First-principles data

Within HSE06 on r²SCAN geometries, an O atom (bonded to 3 Ga; 3.52 Å from the defect) at interstitial H (charge +1; as a hydroxyl; nearest metals Ga at 2.4 Å, Ga at 2.5 Å, Ga at 2.8 Å, Ga at 3.0 Å and Ga at 3.1 Å) in Ga$_2$O$_3$ (amorphous) (remark: such values missed their lab check; a learned potential made the glass; includes a lasting rearrangement of the glass) is found to have a nuclear quadrupole coupling constant C_Q of ¹⁷O of 6.19 MHz.

A complex of a La-for-Zr substitution and an O-site vacancy in zircon-type ZrSiO$_4$ (most favourable atomic arrangement for each defect charge) was studied in DFT (r2SCAN) (remark: not checked against measurements), where its ΔV$_{rel}$ (q = +1, E$_F$ = E$_V$) equals 13.4 Å³, its relaxation volume in charge state +1 with the Fermi level at the conduction band minimum equals 17.8 Å³, its dE_f/dε_∥ ((001) biaxial strain, tension positive, charge state +1, E$_F$ = E$_{VBM}$) equals -172 meV/%, its strain derivative of the defect formation energy for uniaxial stress along [100] (tensile strain positive), charge state +1, E$_F$ at the VBM, minimum over defect orientations equals -93 meV/% and its maximum strain derivative of the defect formation energy over orientations, uniaxial tension along [100], charge state +1, Fermi level at the VBM equals -71 meV/%.

Within r²SCAN on HSE06 geometries, Hg on Hf's site in monoclinic HfO2 (P21/c) (charge -3, spin 1/2, about C1 symmetry, nucleus: O with 3 Hf at 2.06 to 2.12 Å, 2.39 Å from the atom with the most spin) (remark: this charge is never the stable one) is found to have a quadrupolar coupling constant χ of oxygen-17 of 0.41 MHz and a local spin population from Voronoi analysis of 0.073 electrons.

Within PBE0-D3(BJ)//ωB97X-D3(BJ), the metathesis reaction TaBr$_5$ + SiH(CH$_3$)$_3$ → TaHBr$_4$ + SiBr(CH$_3$)$_3$ in the gas phase (remark: not checked against measurements) is found to have an activation enthalpy ΔH‡ at 298 K for the singlet pathway from isolated reactants of 34.7 kJ/mol.

volume diffusion of fluorine in rhodium was studied in rev-vdW-DF2 (remark: the same calculation in r2SCAN missed its lab check), where its migration energy of the F–vacancy pair on Rh sites equals 1.84 eV and its E$_m$ of interstitial F equals 0.83 eV.

Within DFT (r2SCAN), Mg interstitial migration in molybdenum monocarbide (MoC) (P-6m2, #187) is found to have a QTAIM charge of Mg in the ground-state configuration of 1.53 e, a local magnetic moment on Mg in the most stable configuration of 0 μB, a relaxation volume in the lowest-energy state of 14.8 Å³, a shortest Mg–C interatomic distance in the most stable configuration of 1.88 Å and a shortest Mg–Mo interatomic distance in the most stable configuration of 2.32 Å.

Within LAK on r²SCAN geometries, InP (F-43m) with F on 3.12% of the P sites (6.1×10²⁰ cm⁻³) (periodic array of neutral dopants, at the undoped r2SCAN+rVV10 lattice, site symmetry mm2, no spin-orbit coupling) (remark: not checked against measurements; another form is close in energy, and other methods may prefer it) is found to have a shift with doping of the lowest-lying state of the split conduction band minimum (CBM) of -2.081 eV, an unfolding weight of the lowest-energy CBM sublevel of 7 %, a ΔE of the second-lowest split CBM level (doped minus undoped) of 0.121 eV and a spectral weight carried by the second-lowest level arising from the conduction-band-edge splitting of 81 %.

Within rev-vdW-DF2 with HSE06 band edges, interstitial Ru in MgZn7Se8 (F-43m) (an ordered alloy, with the pure elements as reservoirs) (remark: a lower state may be missing; not checked against measurements) is found to have an energy of defect formation with the Fermi level at the gap centre of 3.50 eV and a favoured charge state with the Fermi energy at the middle of the band gap of 1 e.